DFT results

formula, symmetry, case, method, remark, result
Cs2In2As2S, -, "(110) thin film, about 12 Å thick, orientation given in the ordered crystal's axes, with thallium in place of the outermost cesium", HSE12, -, ionization potential 5.27 eV
RuCo2NiAl4, P4/mmm, -, r²SCAN, -, electronic density of states near the Fermi level (within about 0.4 eV) 0.359 states/eV per atom; spin polarization near E_F 5.81 %; largest local spin magnetic moment μ_spin 0.614 μ_B
CaAg2Zn2, I4/mmm, "(100) surface, 6.3 Å film", LDA, -, E_vac − E_F 3.97 eV
SnP2O6F2, P-3, "nanosheet, 1 layer thick", HSE06+D3, -, energy of cleavage 0.16 J m-2
chalcopyrite MgSiAs2, -, "point defect Re_Mg, 1 out of 16", PBEsol, -, total magnetic moment per cell 1 μ_B; largest local spin magnetic moment μ_spin 0.349 μ_B
ScGaAl2O6, P-3m1, "(10-10) surface, 5.4 Å film", r²SCAN, -, mean distance to the closest neighbouring atom 1.849 Å; distance between the top and bottom atomic planes of the slab 4.709 Å; minimum nearest-neighbour distance 1.715 Å
Ca2Hf3O8, C2/m, -, r²SCAN, doubtful: two programs disagree under PBEsol, directionally averaged hole effective mass (harmonic mean) 2.017 m_e
Mg2SeI2, -, "point defect V_Se× in a sheet, supercell of 35 atoms", TASK, -, electron affinity (EA) 2.31 eV
ThCo2P2, P4/nmm, "(100) surface, 4.0 Å film", PBEsol, -, magnetic moment per atom 0.00 μB/atom
CuO, P42/mmc, "point defect F_O, doped with 25% fluorine", r²SCAN, -, lattice constant a 2.919 Å; c 5.258 Å; avg. dopant–NN distance (4 neighbors) 2.068 Å
InAl5, P4/mmm, "point defect Ge_Al (site 1 of 3), 1 out of 20", LDA, -, electronic density of states near the Fermi level (within about 0.4 eV) 0.425 states/eV per atom
MnNi3Zn2, P-3m1, "(10-10)-oriented surface, film thickness 7.0 Å", PBEsol, -, magnetic moment per atom 0.73 μB/atom